formula & system & method & remark & result \\
\hline
HCO coadsorbed with acac on Rh(111) (acac preadsorbed at 1.3 nm⁻²) & 1.57 nm² cell, acac: acetylacetonate & r²SCAN+rVV10//rev-vdW-DF2 & the same calculation in rev-vdW-DF2 missed its lab check on clean surfaces; the slab's lower magnetic state isn't used & E$_f$ [CH$_4$(g)/H$_2$O(g)/H$_2$(g) reference] 1.26 eV \\
In$_{0.5}$Ga$_{0.5}$As(110) + 8.2 Cl/nm² (adsorbed on the bare surface) & reaction HCl(g) → Cl(surface) + 1/2 H2(g), lateral cell area of 1.46 nm² & RPBE//r²SCAN+rVV10 & r2SCAN+rVV10 missed its lab check on metals; a rebuilt layer, which a real surface needn't reach; the alloy is an ordered stand-in & mean ΔE$_{rxn}$ from zero up to this coverage -0.46 eV \\
RuF5 + Al → RuF4 + AlF (all species adsorbed on Al/Ru-terminated RuAl(110)) & - & rev-vdW-DF2 & this method puts whole depositions too far uphill & reaction energy for separately adsorbed reactants and products -2.07 eV \\
amorphous In-Ga-O with In:Ga = 2:1 & O atom (bonded to 3 In and 1 Ga; 3.23 Å from the defect) at an O vacancy holding two H (charge 0; as two H on metals; the missing O was bonded to 2 In and 1 Ga; nearest metals Ga at 1.9 Å, In at 2.0 Å, In at 2.1 Å, In at 3.4 Å and In at 3.8 Å) & LAK on r²SCAN geometries & such values missed their lab check; a learned potential made the glass; the structure isn't a minimum in HSE06; includes a lasting rearrangement of the glass & ¹⁷O quadrupolar coupling constant C_Q 1.34 MHz \\